First-principles data

When triclinic CuH2O12Se4Sr2 [P-1] is calculated with r²SCAN+U, the magnitude of CQ(Cu) is 48.3 MHz, the position of the highest-frequency peak in the copper NQR spectrum is 24.2 MHz, the principal component of the electric field gradient at the hydrogen site is 3.37 ×10²¹ V/m², the electric field gradient asymmetry η at the hydrogen nucleus is 0.12, the magnitude of CQ(H) is 0.233 MHz and the position of the highest-frequency peak in the hydrogen NQR spectrum is 0.182 MHz.

When tetragonal B2Mn2Ti [I4/mmm] is calculated with r2SCAN, the magnitude of CQ(Mn) is 35.5 MHz, the position of the highest-frequency peak in the manganese NQR spectrum is 10.7 MHz, the principal component of the electric field gradient at the boron site is -0.47 ×10²¹ V/m², the electric field gradient asymmetry η at the boron nucleus is 0.00, the magnitude of CQ(B) is 0.462 MHz and the position of the highest-frequency peak in the boron NQR spectrum is 0.231 MHz.

When monoclinic Ba7Ca2Cr2Mn3O20 [C2/m] is calculated with r²SCAN+U, the magnitude of CQ(Cr) is 34.6 MHz and the position of the highest-frequency peak in the chromium NQR spectrum is 17.3 MHz.

When tetragonal CuGe4Ni3Sr2 [P-4m2] is calculated with r2SCAN, the magnitude of CQ(Cu) is 9.13 MHz and the position of the highest-frequency peak in the copper NQR spectrum is 4.57 MHz.

We ran r²SCAN+rVV10 on monoclinic S4ScTa [C2/m] and found that its magnitude of CQ(Ta) is 1395 MHz and its position of the highest-frequency peak in the tantalum NQR spectrum is 294 MHz.

We ran r²SCAN+rVV10 on rhombohedral GdLiTe2 [R-3m] and found that its magnitude of CQ(Gd) is 11.7 MHz, its position of the highest-frequency peak in the gadolinium NQR spectrum is 5.89 MHz, its principal component of the electric field gradient at the tellurium site is -0.31 ×10²¹ V/m² and its electric field gradient asymmetry η at the tellurium nucleus is 0.06.

When orthorhombic BiCs2Te3 [Cmcm] is calculated with r²SCAN+rVV10, the magnitude of CQ(Bi) is 324 MHz and the position of the highest-frequency peak in the bismuth NQR spectrum is 51.5 MHz.

We ran r2SCAN on rhombohedral AsGaPd6Sr2 [R-3m] and found that its magnitude of CQ(Ga) is 67.2 MHz, its position of the highest-frequency peak in the gallium NQR spectrum is 33.6 MHz, its principal component of the electric field gradient at the arsenic site is 6.00 ×10²¹ V/m², its electric field gradient asymmetry η at the arsenic nucleus is 0.00, its magnitude of CQ(As) is 45.1 MHz and its position of the highest-frequency peak in the arsenic NQR spectrum is 22.6 MHz.

When tetragonal LaSi3Zn4 [P4/mmm] is calculated with r2SCAN, the magnitude of CQ(Zn) is 7.70 MHz and the position of the highest-frequency peak in the zinc NQR spectrum is 2.31 MHz.

When tetragonal AsBaFMn [P4/nmm] is calculated with r2SCAN, the magnitude of CQ(Mn) is 17.1 MHz, the position of the highest-frequency peak in the manganese NQR spectrum is 5.14 MHz, the principal component of the electric field gradient at the arsenic site is -2.29 ×10²¹ V/m², the electric field gradient asymmetry η at the arsenic nucleus is 0.00, the magnitude of CQ(As) is 17.2 MHz and the position of the highest-frequency peak in the arsenic NQR spectrum is 8.60 MHz.

We ran r2SCAN on monoclinic GaNbO5Sr [C2/c] and found that its magnitude of CQ(Ga) is 9.87 MHz, its position of the highest-frequency peak in the gallium NQR spectrum is 5.07 MHz, its principal component of the electric field gradient at the niobium site is 4.99 ×10²¹ V/m², its electric field gradient asymmetry η at the niobium nucleus is 0.57, its magnitude of CQ(Nb) is 38.6 MHz and its position of the highest-frequency peak in the niobium NQR spectrum is 6.27 MHz.

We ran r2SCAN on CuAlSeS [Cc] and found that its magnitude of CQ(S) is 6.45 MHz and its position of the highest-frequency peak in the sulfur NQR spectrum is 3.66 MHz.